Simulation summary

Crystal; Space group; Functional; Remark; Direct absorption edge (α = 1 μm⁻¹) [eV]; Computed absorption onset energy minus bandgap [eV]; Direct absorption edge (α = 10 μm⁻¹) [eV]; α at 589 nm (direct transitions only) [per μm]; Limiting efficiency of a 0.5-micrometre-thick solar cell based on the direct absorption spectrum [%]
SrNpTaO6; P-31c; r2SCAN shifted to the HSE06 gap; -; 3.10; 0.12; 3.11; 0.00; 3.1
MgNpCl6; R-3; r2SCAN+rVV10 shifted to the HSE06 gap; -; 3.43; 0.07; 4.45; 0.00; 1.2
CsSrAsCl6; No. 149; r2SCAN+rVV10 shifted to the HSE06 gap; -; 4.61; 0.09; 4.64; 0.00; 0.0
Ba2YPaO6; No. 12; r2SCAN shifted to the HSE06 gap; -; 6.11; 0.66; 6.32; 0.00; 0.0
KAl3Ge2O9; P63/mmc; r2SCAN shifted to the HSE06 gap; -; 6.08; 0.29; 6.42; 0.00; 0.0
α-cristobalite silicon dioxide; No. 92; r2SCAN shifted to the HSE06 gap; -; 9.15; 1.64; 9.55; 0.00; 0.0
Rb2NaMgCl5; No. 36; r2SCAN+rVV10 shifted to the HSE06 gap; -; 6.15; 0.27; 7.25; 0.00; 0.0
BaCd(SeO3)2; Pnma; r2SCAN shifted to the HSE06 gap; -; 4.85; 0.22; 5.40; 0.00; 0.0
CsTlCuF6; No. 74; r2SCAN shifted to the HSE06 gap; -; 3.46; 0.32; 3.57; 0.00; 1.3
K2(SH)I; No. 11; r2SCAN+rVV10 shifted to the HSE06 gap; -; 4.78; 0.08; 5.58; 0.00; 0.0
NaNdSiS4; No. 11; r2SCAN shifted to the HSE06 gap; 4f levels left out; 3.59; 0.30; 4.27; 0.00; 0.7
Ba2NbSbO6; Pmmn; r2SCAN shifted to the HSE06 gap; -; 3.75; 0.59; 3.91; 0.00; 0.4
Cs2PbGeO4; No. 59; r2SCAN shifted to the HSE06 gap; -; 4.42; 0.28; 4.58; 0.00; 0.0
Cs2PdCl2F4; I4/mmm; r2SCAN shifted to the HSE06 gap; -; 3.74; 0.81; 3.88; 0.00; 1.0
SrZnV(PO4)2; No. 2; r2SCAN+U shifted to the HSE06 gap; -; 4.90; 1.59; 5.75; 0.00; 0.1
C8H5BrO4; No. 2; r2SCAN+rVV10 shifted to the HSE06 gap; -; 4.13; 0.07; 4.17; 0.00; 0.0
C3H9N3O3; No. 2; r2SCAN+rVV10 shifted to the HSE06 gap; -; 6.32; 0.69; 6.41; 0.00; 0.0
Sr2SnO2Se2; No. 12; r2SCAN shifted to the HSE06 gap; -; 3.11; 0.38; 3.49; 0.00; 3.7
TlCrMoF6; No. 15; r2SCAN+U shifted to the HSE06 gap; -; 4.31; 0.49; 7.19; 0.00; 0.1
RaBAsO5; No. 152; r2SCAN shifted to the HSE06 gap; -; 6.36; 0.66; 7.16; 0.00; 0.0
Ga(HF2)F2; No. 15; r2SCAN+rVV10 shifted to the HSE06 gap; -; 8.26; 0.09; 9.12; 0.00; 0.0
La2NCl2F; Ibam; r2SCAN shifted to the HSE06 gap; -; 4.60; 0.86; 4.95; 0.00; 0.0
CaC2O4N4H6; P21/c; r2SCAN+rVV10 shifted to the HSE06 gap; -; 6.87; 0.46; 7.28; 0.00; 0.0
Na3Sr2US6; No. 12; r2SCAN+rVV10 shifted to the HSE06 gap; -; 3.41; 0.54; 3.79; 0.00; 2.4